Computed values

Calculations on an F atom (bonded to Ta; F-Ta 1.88 Å; one of 4 alike) of intact adsorbed TaF5 on hydrogen-passivated Si(111) surface with one H per outermost Si atom (adsorbed at an areal density of 0.87/nm²) with r2SCAN+rVV10 yield a height above the adsorbate-free surface's top heavy atom of 3.1 Å.
Calculations on the isolated Au adatom on Hf(0001) at an A step (square microfacet) with transition-state theory on r2SCAN+rVV10 with PBEsol's prefactor (remark: this method missed its lab check on barriers; the slab's magnetism may be an artefact) yield a rate per path of hopping on the terrace (25 °C) of 5.9e+07 s⁻¹, a rate per path of hopping on the terrace (100 °C) of 4.5e+08 s⁻¹, a rate per path of hopping on the terrace (250 °C) of 4.5e+09 s⁻¹ and a rate per path of hopping on the terrace (400 °C) of 1.6e+10 s⁻¹.
With r2SCAN ΔSCF on HSE06 geometries, we obtain for a Si atom (bonded to 1 O at 1.64 Å and 3 N at 1.75 to 1.78 Å; 3.6 Å from the defect's centre; 1.6 Å into the amorphous Si3N4 from the interface) at an N vacancy with added Cl (charge +2; 1.9 Å into the amorphous SiO2 from the interface) in a stack of SiO2 on Si3N4 (remark: atoms' shifts narrowly missed their lab check; one small model of the interface; atoms move off their sites; the frozen core made Si's shifts 12% too large in test molecules) a core-level Si 2p binding-energy shift (relative to the mean line inside the amorphous Si3N4 without the defect) of 1.99 eV.
With DD-PBE0 on HSE06 geometries, we obtain for P replacing Si paired with P replacing Si in hafnon (HfO4Si) (charge +1, spin 1/2, about C1 symmetry, nucleus: O with 1 P at 1.61 Å and 2 Hf at 2.23 to 2.28 Å, 1.61 Å from the atom with the most spin) (remark: this charge is never the stable one) an isotropic ¹⁷O hyperfine coupling a of -16.4 MHz, an axial ¹⁷O hyperfine coupling b (A∥ = a + 2b) of -3.96 MHz, a quadrupole coupling eQVzz/h of ¹⁷O of -5.94 MHz and a net spin on the atom (in its Voronoi cell) of 0.023 electrons.
With ωB97M-V/SMD//B3LYP-D4, we obtain for Si-Si bond cleavage in Si(SiH3)F2-SiH3 (a cluster model of silicon) by HF2⁻ in aqueous solution (1 extra explicit H2O, etchant concentration 1 mol/L, stepwise via adduct) (remark: this method missed its lab check; no saddle was found, so a constrained structure stands in for it; with so few waters the separated reactants lie too high, so the etchant seems too reactive) an electronic energy of the first transition state relative to the separated reactants (Si-F forms and H transfer) of -26.3 kJ/mol.
With rev-vdW-DF2//r2SCAN+rVV10, we obtain for the reaction In(CH3)3(g) → In(CH3)2* + CH3* (dissociative adsorption; In(CH3)2 goes to the As atom and CH3 to the Ga atom) at two top atoms that face each other across a trough (bare Ga and bare As) on clean (110) surface of GaAs (in-plane supercell area 1.35 nm²) (remark: not checked against measurements) an adsorption energy before reaction (negative if bound) of -0.87 eV and a reaction energy (from the separated reactants to the product) of -1.19 eV.
Calculations on the gas-phase formation of SiCl3SiF3 and SiCl3F from SiF4 and Si2Cl6 by silylation with ωB97X-D3(BJ) yield a Si-F distance (new bond in the second product) of 1.58 Å, a Si-F Mayer bond order (new bond in the second product) of 1.18 and a Hirshfeld charge on the Si in the second product of 0.42 e.
Calculations on a Zn atom (bonded to 3 O; to 4 O without the defect; 2.55 Å from the defect) at an O vacancy holding one H (charge +1; as H on metal; the missing O was bonded to 1 Ga and 2 Zn; nearest metals Ga at 1.8 Å, Zn at 1.9 Å, Zn at 2.6 Å, Zn at 3.4 Å and Ga at 3.4 Å) in non-crystalline Ga-Zn oxide of metal composition Ga:Zn = 1:2 with r2SCAN (remark: not checked against measurements; a learned potential made the glass; without the cell's charged background, about 0.2 eV higher per unit of positive charge; with the core hole its sign may differ) yield an initial-state Zn 1s binding-energy shift (relative to its element's mean in the defect-free film) of 0.93 eV and an initial-state Zn 1s binding-energy shift (relative to the same atom without the defect) of 1.04 eV.
Calculations on SiH2Cl2 on AlN(0001) with 0.75 F per top Al atom (intact molecule, surface coverage 1.00 nm^-2) with rev-vdW-DF2//r2SCAN+rVV10 (remark: not checked against measurements; the slab has an unscreened polarization field; at best metastable, as a reacted form is lower in r2SCAN+rVV10; a bond of the surface opens) yield an adsorption energy (negative if bound) of -1.24 eV.
Calculations on an O atom (neighbours Ga at 1.83 Å (which has 4 O), Ga at 1.85 Å (4 O), Ga at 1.86 Å (5 O); 2.79 Å from the defect) at an O vacancy (charge +2; the missing O was bonded to 2 Ga; nearest metals Ga at 2.5 Å, Ga at 2.9 Å, Ga at 3.2 Å, Ga at 3.4 Å and Ga at 3.6 Å) in Ga2O3 in the amorphous phase with LAK with a full core hole on r2SCAN geometries (remark: such values missed their lab check; a learned potential made the glass; includes a lasting rearrangement of the glass) yield a shift of the onset of the O K-edge absorption (relative to the same atom without the defect) of 0.27 eV and a shift of the centroid of the O K-edge absorption (relative to the same atom without the defect) of -0.26 eV.
Calculations on interstitial W in alpha-Al2O3 in R-3c, rhombohedral (charge +2, spin 1, about S6 symmetry, nucleus: Al with 6 O at 1.81 to 2.00 Å, 2.89 Å from the atom with the most spin, mean of 6 alike) with HSE06 (remark: the isotropic part lacks core polarization) yield an isotropic ²⁷Al hyperfine coupling a of 4.82 MHz and an axial ²⁷Al hyperfine coupling b (A∥ = a + 2b) of 0.69 MHz.
With PBEsol, we obtain for the band of the umbrella of CH3 bonded to C (6 modes per cell) at the reacting site after the step N-H* + Mo(NtBu)2(NMe2)2 → N-Mo(NtBu)2(NMe2)* + HNMe2 on β-Si3N4(0001) with 6.0 NH2/nm² and 6.0 NH/nm² (1.5 nm² per periodic cell) (remark: such values missed their lab check in r2SCAN+rVV10; the product may have lower forms) a harmonic wavenumber (intensity-weighted mean) of 1310 cm-1.
Calculations on the reaction F(g) → F(surface) on Ag(100) surface carrying 18.1 adsorbed fluorine atoms per nm², with no termination before adsorption (1.33 nm² slab cell) with r2SCAN+rVV10 (remark: this method missed its lab check; a rebuilt layer, which a real surface needn't reach) yield a mean reaction energy (from zero up to this coverage) of -3.52 eV.
Calculations on a freestanding 0.71-nm-thick (111)-oriented thin film of cubic Au in Fm-3m, cubic (3 layers of atoms, upper face decorated with ordered nitrogen adatoms (6.8 nm⁻²), J ∥ [10-1], T = 300 K) with PBEsol on rescaled r2SCAN geometries (remark: not checked against measurements) yield a ballistic conductance per width of 4.94 G₀/nm, a ballistic conductance per cross-sectional area of 0.541 ×10¹⁵ S/m², a ratio to the bulk's ballistic conductance per area of 0.590, a ratio to the bulk's conductivity (at the same constant relaxation time) of 0.336 and a ratio to the clean film's ballistic conductance (along the same crystal direction) of 0.543.
Calculations on an O atom (bonded to 2 Ga and 2 Zn; 3.34 Å from the defect) at an O vacancy (charge 0; the missing O was bonded to 3 Ga; nearest metals Ga at 1.6 Å, Ga at 1.7 Å, Ga at 2.3 Å, Ga at 3.2 Å and Ga at 3.3 Å) in non-crystalline Ga-Zn oxide of metal composition Ga:Zn = 5:1 with LAK on r2SCAN geometries (remark: such values missed their lab check; a learned potential made the glass; includes a lasting rearrangement of the glass) yield a quadrupole coupling C_Q of ¹⁷O of -3.26 MHz.
Calculations on the band of the bend of OH bonded to Hf and Zr (the higher in wavenumber of 2 such; one mode per cell) at the reacting site after the step O-H* + HfCl4 → O-HfCl3* + HCl on hydroxylated (-111) surface of monoclinic ZrO2 with 4.5 bridging OH groups per nm² (1.3 nm² per periodic cell) with r2SCAN+rVV10 (remark: such values missed their lab check in r2SCAN+rVV10; the product may have lower forms) yield a harmonic wavenumber of 769 cm-1.
With r2SCAN, we obtain for Ru solute at the Rh(111)∥bcc-Ta(110) CSL interface (1 solute per 0.75 nm², 6:5 surface unit cell match, twist angle 19.5°, Ta strain -0.4% and -2.4%) (remark: this method missed its lab check; an idealized interface, with no sites tried inside the Ta; the host has moments that may be an artifact; the conductor would break within itself first) a Rice-Wang change in the work of separation per solute atom (negative if embrittling) (solute on the Rh fracture surface) of -0.17 eV and a change in the work of separation per area (solute on the Rh fracture surface) of -0.04 J/m².
Calculations on the 180° DW on (010) in o-HfO2 (Pca21) (with the tetragonal pattern kept and the polar layers in register, under +1% biaxial strain normal to the polar axis) with LDA on r2SCAN+rVV10 geometries (remark: not checked against measurements; may be far too low, as this method favours a form midway through the step) yield a barrier for the whole wall to move one step (with oxygen staying in its cation tetrahedron) of 79.8 mJ/m².
Calculations on the band of the antisymmetric N-C stretch of CH3 bonded to N (mixed with the rock of CH3 bonded to N; the higher in wavenumber of 2 such; one mode per cell) at the reacting site before the step O-Hf(C5H5)(NMe2)2* → O-HfH(C5H5)(NMe2)* + MeN=CH2 (earlier: HfCp(NMe2)3 binds at O-H and loses NMe2 as HNMe2) on OH-terminated α-cristobalite SiO2(101) with 4.9 single Si-OH groups per nm² (1.6 nm² per periodic cell) with r2SCAN+rVV10 yield a share of the named motion in the band of 74 %.
Calculations on diffusion of the pair of substitutional F and a vacancy on N sites along the (10-12) twin boundary in WC-type TaN with r2SCAN (remark: not checked against measurements) yield a migration barrier (along [1-210]) of 3.35 eV, a migration barrier (along [10-1-1]) of 5.13 eV, a migration barrier in the easiest direction minus the bulk's of -0.56 eV and a migration barrier in the easiest direction minus the bulk's, plus the segregation energy of -5.77 eV.
Calculations on an O atom (bonded to 1 In and 2 Ga; 3.72 Å from the defect) at interstitial H (charge -1; as a hydroxyl; nearest metals Ga at 2.3 Å, In at 2.7 Å, Zn at 2.7 Å, In at 2.9 Å and In at 3.0 Å) in a-InGaZnO (In:Ga:Zn = 2:1:3) with HSE06 on r2SCAN geometries (remark: such values missed their lab check; a learned potential made the glass; the structure isn't a minimum in HSE06; it may ionize in a larger cell; metals trap two of the electrons, and in HSE06 such forms are almost never as stable as charge +1) yield a quadrupole coupling C_Q of ¹⁷O of 4.02 MHz.
With transition-state theory with Eckart tunneling on ωB97M-V//ωB97X-D3(BJ), we obtain for W(CO)5 + HBr → WHBr(CO)5 (gas phase, oxidative addition) (remark: this method missed its lab check on rates; in ωB97M-V at 300 °C it's limited by collisions, so only an upper bound; part of the path wasn't followed, so the barrier may be higher; overstated, as the saddle lies below the reactants; may be far slower at low pressure) a log10 of the reaction probability per collision (100 °C, high-pressure limit) of 0.0, a log10 of the reaction probability per collision (200 °C, high-pressure limit) of 0.0, a log10 of the reaction probability per collision (300 °C, high-pressure limit) of 0.0 and a log10 of the reaction probability per collision (400 °C, high-pressure limit) of -0.1.
Calculations on Hf migration by the vacancy mechanism in MoC in P-6m2 (on Mo's site, paired with a vacancy of Mo) with optB86b-vdW on r2SCAN geometries (remark: not checked against measurements) yield a solute-vacancy binding energy (positive if they attract) of 0.42 eV.
Calculations on a Sn atom (bonded to 3 Co of the surface) of reacted SnCl4 (split into Sn (on Co) and 4 × Cl (on Co)) on bare Co(0001) (coverage 1.19 per nm²) with RPBE ΔSCF on r2SCAN+rVV10 geometries (remark: not checked against measurements; other products may be lower) yield a core-level Sn 3d5/2 binding-energy shift (relative to Sn bonded to 4 Cl in gaseous SnCl4, after adding the adsorbate-free surface's work function) of -5.14 eV.
With optB88-vdW//rev-vdW-DF2, we obtain for Al(C2H5)2Cl adsorbate on Ni2Al3(10-11), Al-terminated (remark: the same calculation in rev-vdW-DF2 missed its lab check on binding energies) a harmonic free energy of adsorption at 10 Pa (200 °C) of -0.66 eV, a harmonic free energy of adsorption at 10 Pa (300 °C) of -0.39 eV and a harmonic free energy of adsorption at 10 Pa (400 °C) of -0.13 eV.
Calculations on gaseous ZrCl(OMe)2 (name: chlorodimethoxozirconium) with binary-encounter-Bethe (BEB) theory on G0W0 levels//ωB97X-D3(BJ) (remark: not checked against measurements) yield a peak total electron-impact ionization cross section of 18.2 Å² and an electron energy at the peak of the ionization cross section of 75 eV.
Calculations on a Ga vacancy with added H near the interface of SiO2 on the polar faces of GaN (3.3 Å into the GaN from interface 1, the Ga face, (0001), of GaN against SiO2) with HSE06 (remark: one site in one model; not checked against measurements) yield a passivation reaction energy (negative if exothermic) exchanging atoms with H2 molecules (Fermi level at mid-gap of GaN) of -2.71 eV.
Calculations on the aqueous oxidation of the Si-Si bond of SiH2(OH)-SiH3 (a cluster model of silicon) by H2O2 with F⁻ (3 further explicit waters, etchant at 1 mol/L, its parts already together, multistep oxidation) with ωB97M-V/C-PCM//B3LYP-D4 (remark: this method missed its lab check) yield a Gibbs energy of the reactant complex relative to the separated reactants (25 °C) of 11.3 kJ/mol, a Gibbs energy of the first intermediate relative to the separated reactants (adduct, 25 °C) of 36.9 kJ/mol, a Gibbs energy of the second transition state relative to the separated reactants (2 H transfers, 25 °C) of 48.8 kJ/mol, a Gibbs energy of the second intermediate relative to the separated reactants (adduct, 25 °C) of 37.4 kJ/mol, a Gibbs energy of the third transition state relative to the separated reactants (Si-O forms, Si-Si breaks, O-O breaks and H transfer, 25 °C) of 53.5 kJ/mol and a Gibbs energy of the product complex relative to the separated reactants (25 °C) of -523.4 kJ/mol.
Calculations on an isolated W adatom at the B-type step (triangular microfacet) on Os(0001) with transition-state theory on RPBE with r2SCAN+rVV10's prefactor (remark: the same calculation in r2SCAN+rVV10 missed its lab check on barriers) yield a rate per path of descending the step by a hop (25 °C) of 0.0034 s⁻¹, a rate per path of descending the step by a hop (100 °C) of 3.4 s⁻¹, a rate per path of descending the step by a hop (250 °C) of 8800 s⁻¹ and a rate per path of descending the step by a hop (400 °C) of 690000 s⁻¹.
Calculations on interstitial H in wurtzite BeO in P6_3mc, hexagonal (net magnetization 1 μB (q = 0), 0 μB (q = -1)) with DD-r2SCAN (remark: one charge is never the lowest (negative U)) yield a mass-weighted displacement ΔQ between the charge states (0/-1) of 1.51 amu^½ Å and a largest displacement of an atom between the charge states (0/-1) of 0.22 Å.
With r2SCAN+rVV10, we obtain for polar orthorhombic (Pca21) Hf0.5Zr0.5O2 with Tb on 6.25% of the cation sites and compensating vacancies on 1.56% of the O sites (no applied stress, one SQS realization with cell contents Hf15Zr15Tb2O63) (remark: not checked against measurements) a Hill bulk modulus of 212 GPa and a Hill shear modulus of 105 GPa.
With PBEsol ΔSCF on r2SCAN+rVV10 geometries, we obtain for an F atom (bonded to Mo; one of 2 alike) of intact adsorbed MoF6 on bare, unpassivated (100) MgO (adsorbed at an areal density of 0.71/nm²) (remark: its lab check passed, but had no case like this; a bond of the surface opens; less sure, as electrons probably drifted into a level that the hole pulls down) a core-level F 1s binding energy (from the vacuum level of the adsorbate-free surface, calibrated to one measured line) of 689.15 eV.